Calculated properties

According to DFT-PBEsol, Ru3As2P10 [P1, no. 1] (remark: doubtful) has a static dielectric constant ε_0 of 22.9.

At the TM level, Cs2AgCl7 [I4/mmm, no. 139] shows an E_f of -1.10 eV atom⁻¹.

At the M05 level, Hg5SSe2Te2 [R3m, no. 160] shows a calculated lowest direct band-gap energy E_dir of 0.796 eV.

According to MS1, NbRu4Al3 [Pmmm, no. 47] has an electronic density of states near the Fermi level (within about 0.2 eV) of 0.499 states/eV per atom.

According to DFT-PBEsol, BaRuAs [P4/nmm, no. 129] has a C33 of 25.82 GPa, a C44 of 7.01 GPa and a Hill-averaged Poisson ratio of 0.231.

At the DFT (r2SCAN) level, PdNi2InSb [P3m1, no. 156] (at 10 GPa) shows a length of lattice vector a of 4.119 angstrom, a cell length c of 5.223 angstrom, a crystallographic density D_x of 9.963 g/cm^3, a mean NN distance of 2.510 angstrom, a shortest Sb nearest-neighbour distance of 2.389 angstrom and a first-shell Sb bond distance (max.) of 2.848 angstrom.

According to r2SCAN+D3(BJ), Bi2SO6 [C2/c, no. 15] has an E_f of -1.54 eV atom⁻¹.

At the DFT-PBEsol level, W2RhCu [I4/mmm, no. 139] shows a bulk resistivity × MFP, directional mean of 7.003 10⁻¹⁶ Ω m², a (ρλ)_ab of 5.969 10⁻¹⁶ Ω m², a c-axis resistivity scaling figure of merit (ρ_0λ) of 10.72 10⁻¹⁶ Ω m² and a Hill-averaged Poisson ratio of 0.372.